Simulation summary

When Ta3W4Ti [#25] is calculated with EAM (force field), the atomic volume is 17.4 Å³ per atom.
When tetragonal zirconium(IV) oxide (+3% [100]/[001] shear strain) is calculated with AM05, the relative permittivity εr (electronic contribution, averaged over directions) is 5.529 and the static refractive index n(0) averaged over directions is 2.351. Experimentally, ZrO2 (tetragonal, P42/nmc) has a refractive index of 2.05 (film, visible region, approximate). Experimentally, unstrained ZrO2 (tetragonal, P42/nmc) has an electronic permittivity of 4.9 (orientation average).
When magnesium metavanadate (MgV2O6) [#12] ([100] axis strained uniaxially by -1.2%) is calculated with PBEsol (remark: doubtful: a label or description may not fit the structure that was computed), the total energy per atom referenced to zero strain is 0.175 meV/atom and the tension-positive uniaxial stress is -0.293 GPa.
When Rh4Sn3Pb5 [#215] ([110] axis strained uniaxially by +2.4%) is calculated with PBEsol, the calculated band gap Eg is 0.00 eV.